YFe2IrB2 (space group R-3m) was studied in r²SCAN, where its largest local moment equals 2.18 Bohr magnetons, its μ_0M equals 0.00 T, its magnitude of the spin polarization at the Fermi level equals 0.00 % and its energetic preference for ferromagnetism over the lowest-lying alternative ordering equals -35.2 meV per magnetic atom. Within r²SCAN, PdInF5 (space group P21/c, No. 14) is found to have a largest local moment of 1.40 Bohr magnetons, a μ_0M of 0.00 T and an energetic preference for ferromagnetism over the lowest-lying alternative ordering of -21 meV per magnetic atom. Within r²SCAN, Sr3NiZn2Sb4 (space group P21/m, No. 11) is found to have a largest local moment of 0.34 Bohr magnetons, a μ_0M of 0.00 T, a magnitude of the spin polarization at the Fermi level of 0.00 % and an energetic preference for ferromagnetism over the lowest-lying alternative ordering of -8 meV per magnetic atom. Within r²SCAN, Al2WO5 (space group C2, No. 5) (remark: the magnetic order is undecided) is found to have a largest local moment of 0.75 Bohr magnetons, a μ_0M of 0.06 T, a magnitude of the spin polarization at the Fermi level of 36 % and an energetic preference for ferromagnetism over the lowest-lying alternative ordering of 2 meV per magnetic atom. Within r²SCAN+U, Bi2CoMnO6 (space group R3, No. 146) is found to have a largest local moment of 2.77 Bohr magnetons, a μ_0M of 0.58 T and an energetic preference for ferromagnetism over the lowest-lying alternative ordering of 18 meV per magnetic atom. Within r²SCAN, WNiCu2 (space group P-3, No. 147) (remark: the magnetic order is undecided) is found to have a largest local moment of 0.79 Bohr magnetons, a μ_0M of 0.00 T, a magnitude of the spin polarization at the Fermi level of 0.00 % and an energetic preference for ferromagnetism over the lowest-lying alternative ordering of 0.0 meV per magnetic atom. InCr2BS6 (space group P21/m, No. 11) was studied in r²SCAN+rVV10, where its largest local moment equals 2.74 Bohr magnetons, its μ_0M equals 0.00 T and its energetic preference for ferromagnetism over the lowest-lying alternative ordering equals -3 meV per magnetic atom. Ce2MnSe4 (space group P21, No. 4) was studied in r²SCAN (remark: the magnetic order is undecided), where its largest local moment equals 4.17 Bohr magnetons, its μ_0M equals 0.06 T and its energetic preference for ferromagnetism over the lowest-lying alternative ordering equals -13 meV per magnetic atom.